First-principles data

the reaction H2* + Br* → HBr* + H* on Si-terminated hexagonal MoSi2(10-11) was studied in rev-vdW-DF2 (remark: DFT didn't follow the whole path), where its dTS(H–H) of the breaking bond equals 1.08 Å, its H···Br distance in the TS geometry (bond making) equals 1.70 Å, its abs(ν_imag) at the TS, rigid slab equals 650 cm⁻¹, its q_ads(TS), net Bader charge equals -0.49 e and its E_ZPE(TS) − E_ZPE(IS) equals -0.05 eV. Within rev-vdW-DF2, the reaction H2* + F* → HF* + H* on Mo/N-terminated β-Mo2N(001) is found to have a dTS(H–H) of the breaking bond of 1.86 Å, a H···F distance in the TS geometry (bond making) of 0.96 Å, an abs(ν_imag) at the TS, rigid slab of 222 cm⁻¹, a q_ads(TS), net Bader charge of -0.52 e and an E_ZPE(TS) − E_ZPE(IS) of -0.07 eV. the reaction H2* → 2 H* on Ru(10-15) precovered with 2.4 (Cp) per nm² (1.69 nm² cell) was studied in rev-vdW-DF2 (remark: the search may have missed a lower arrangement of the layer), where its dTS(H–H) of the breaking bond equals 1.10 Å, its abs(ν_imag) at the TS, rigid slab equals 607 cm⁻¹ and its q_ads(TS), net Bader charge equals -0.17 e. the reaction H2* → 2 H* on Ru/Si-terminated CsCl-type RuSi(110) was studied in rev-vdW-DF2, where its dTS(H–H) of the breaking bond equals 1.32 Å, its abs(ν_imag) at the TS, rigid slab equals 645 cm⁻¹, its q_ads(TS), net Bader charge equals -0.12 e and its E_ZPE(TS) − E_ZPE(IS) equals -0.07 eV. H₂ dissociation (H₂* → 2 H*) on Mo(110) with 1.7 preadsorbed Cp ligands per nm² (A = 1.75 nm²) was studied in rev-vdW-DF2, where its dTS(H–H) of the breaking bond equals 1.03 Å, its abs(ν_imag) at the TS, rigid slab equals 675 cm⁻¹, its q_ads(TS), net Bader charge equals -0.34 e and its E_ZPE(TS) − E_ZPE(IS) equals -0.07 eV. the surface step H₂* + Br* → HBr* + H* over Si-terminated TaSi₂(10-12) was studied in rev-vdW-DF2 (remark: a lower path, on which other bonds change too, may exist), where its dTS(H–H) of the breaking bond equals 1.72 Å, its H···Br distance in the TS geometry (bond making) equals 1.48 Å, its abs(ν_imag) at the TS, rigid slab equals 200 cm⁻¹, its q_ads(TS), net Bader charge equals -0.66 e and its E_ZPE(TS) − E_ZPE(IS) equals 0.04 eV.